We ran rev-vdW-DF2 on Pt(CH2)(CH3)2Cp adsorbed on Si-terminated PtSi(011) (axes b < a < c) and found that its net Bader charge on the adsorbate is -1.76 e, its work function change on adsorption (one adsorbate per 1.58 nm²) is -0.82 eV and its highest harmonic wavenumber of the adsorbate is 3127 cm-1.